Calculated properties

[r²SCAN] NiWN2 in No. 194, V_N^0 center, N-rich regime: ΔE_f = 2.09 eV
[PBEsol] AgNbO3 in No. 161, V_O^0 center, O-rich regime: ΔE_f = 3.70 eV
[r²SCAN] Gd4VO4Se4 in No. 12, Vac_V^0 center, V-rich regime: ΔE_f = 6.32 eV
[r²SCAN+rVV10] Cs8PdI6 in No. 139, V_I^0 center, I-rich regime: ΔE_f = 3.47 eV
[r²SCAN+U] K2CaOsO6 in No. 225, V_O^0 center, O-rich regime: ΔE_f = 1.47 eV
[HSE06] GaBO3 in No. 182, V_O^0 center, O-rich regime: ΔE_f = 6.01 eV
[r²SCAN] BiCu3Al4O12 in No. 204, V_O^0 center, O-rich regime: ΔE_f = 2.64 eV
[r²SCAN] Pm8Al3N6 in No. 164, V_Al^0 center, Al-rich regime: ΔE_f = 1.00 eV
[r²SCAN] Si33C31 in No. 215, V_Si^0 center, Si-rich regime: ΔE_f = 0.79 eV
[r²SCAN] CeHf3O8 in No. 1, V_Ce^0 center, Ce-rich regime: ΔE_f = 15.76 eV
[r²SCAN+U] Cs2CoTe3O12 in R-3m, neutral O vacancy, O-rich: ΔE_f = 1.20 eV
[r²SCAN] BaPt5 in No. 191, V_Pt^0 center, Pt-rich regime: ΔE_f = 0.95 eV
[r²SCAN] Ca6GeAsN2 in No. 136, V_N^0 center, N-rich regime: ΔE_f = 1.37 eV
[r²SCAN+U] Ba3Fe2O7 in Ccce, neutral O vacancy, O-rich: ΔE_f = 0.94 eV
[r²SCAN] HgCd2O3 in No. 166, V_O^0 center, O-rich regime: ΔE_f = 1.51 eV
[r²SCAN+U] FeGa(AsO4)2 in No. 154, V_O^0 center, O-rich regime: ΔE_f = 2.91 eV
[r²SCAN+U] LiCaMg4Cr4Si5O20(AsO4) in No. 5, V_O^0 center, O-rich regime: ΔE_f = 2.77 eV
[r²SCAN] Zr6C5N in No. 12, V_N^0 center, N-rich regime: ΔE_f = 3.53 eV
[r²SCAN] Mo36N19 in No. 8, V_N^0 center, N-rich regime: ΔE_f = 0.40 eV
[r²SCAN+rVV10] Ra3SnSi3Se in Pnma, neutral Se vacancy, Se-rich: ΔE_f = 4.74 eV
[r²SCAN] LaCuS2 in No. 14, V_S^0 center, S-rich regime: ΔE_f = 3.68 eV
[r²SCAN] PdPtIn2 in P-3m1, neutral Pd vacancy, Pd-rich: ΔE_f = 1.51 eV
[r²SCAN] Cs4ZnSe3 in No. 11, V_Zn^0 center, Zn-rich regime: ΔE_f = 2.33 eV
[r²SCAN+rVV10] Ag22Cu8TiTa8MoTe36Se4 in P-4, neutral Cu vacancy, Cu-rich: ΔE_f = 0.89 eV